Calculated properties

PBEsol+D3(BJ) gives ceria (CeO2) in Fm-3m, no. 225 (+0.5% biaxial strain parallel to (111)) an energy relative to the unstrained cell of 0.534 meV/atom and a mean in-plane stress, positive in tension of 1.339 GPa.
GFN1-xTB (tight binding) gives zinc-blende boron phosphide (uniaxial [001] strain of -3.6%) an energy relative to the unstrained cell of 12.68 meV/atom and a uniaxial stress, positive in tension of -9.264 GPa.
BLYP gives Cu2ScAlSe4 in I-42m, no. 121 (+1% biaxial strain parallel to (001)) an energy relative to the unstrained cell of 1.026 meV/atom and a mean in-plane stress, positive in tension of 0.674 GPa.
r2SCAN gives Ti2InC MAX phase (biaxially strained by +3.6% in the (10-10) plane, cell otherwise fixed) (remark: doubtful: two programs disagree under PBEsol) an energy relative to the unstrained cell of 37.21 meV/atom.
PET-OMat-S (machine-learned potential) predicts that NaLi3B2F10 in C2/m, no. 12 (-0.5% biaxial strain parallel to (001)) has an energy relative to the unstrained cell of 0.143 meV/atom and a mean in-plane stress, positive in tension of -0.412 GPa.
r2SCAN+D3(BJ)-ATM predicts that tantalum tetratelluride in P4/mcc, no. 124 (sheared by +2.25% between the [110] and [001] axes) has an energy relative to the unstrained cell of 0.609 meV/atom and a shear stress of 0.309 GPa.
PET-OMAD-S (machine-learned potential) predicts that tin sesquioxide in P21/c, no. 14 (biaxially strained by -2.25% in the (001) plane, cell otherwise fixed) has an energy relative to the unstrained cell of 11.06 meV/atom and a mean in-plane stress, positive in tension of -5.990 GPa.
SevenNet-l3i5 (machine-learned potential) gives CaCuF6 in R-3, no. 148 (biaxially strained by +1.6% in the (0001) plane, cell otherwise fixed) an energy relative to the unstrained cell of 0.584 meV/atom and a mean in-plane stress, positive in tension of 0.396 GPa.
SevenNet-0 (machine-learned potential) predicts that BaBiO2I in I4mm, no. 107 (sheared by +6.75% between the [100] and [001] axes) has an energy relative to the unstrained cell of 0.050 meV/atom and a shear stress of 0.066 GPa.
PET-OMAD-S (machine-learned potential) gives Ag4Zn2Si2Se3S5 in P1 (+3% uniaxial strain along [100]) an energy relative to the unstrained cell of 4.994 meV/atom and a uniaxial stress, positive in tension of 2.502 GPa.
rev-vdW-DF2 predicts that Ge4SSeTe2 in R3m (-1.5% biaxial strain in the (0001) plane, other dimensions held) has an energy relative to the unstrained cell of 4.403 meV/atom and a mean in-plane stress, positive in tension of -1.903 GPa.
PET-OMat-S (machine-learned potential) predicts that zinc-blende ZnS (biaxially strained by +1% in the (111) plane, cell otherwise fixed) has an energy relative to the unstrained cell of 2.100 meV/atom and a mean in-plane stress, positive in tension of 1.627 GPa.